{"formula": "diamond NV⁻ (3 cap Si atoms, strain ε = (+1.2, +1.2, 0)%)", "xc": "r2SCAN hyperfine tensor with core polarisation", "Fermi contact interaction for carbon-13 at C1 [MHz]": 123}
{"formula": "NV⁻ in 3C-SiC with side Ge at (−2, −2, 0)% strain, 2.24% ¹³C and 2% ²⁹Si", "xc": "VASP (PBE) and PyCCE", "Fermi contact interaction for carbon-13 at C1 [MHz]": 66.1, "average number of nuclear-spin memories per center": 0.376, "inhomogeneous dephasing time T2* [µs]": 2.24, "Hahn-echo coherence time T2 [ms]": 1.47}
{"formula": "neutral VV center in 3C-SiC with 2.7% ¹³C and 0.8% ²⁹Si under (+1.5, +1.5, 0)% strain", "xc": "Our DFT code (PBE, 216 sites) and PyCCE", "Fermi contact interaction for carbon-13 at C1 [MHz]": 48.9, "average number of nuclear-spin memories per center": 0.499, "inhomogeneous dephasing time T2* [µs]": 1.46}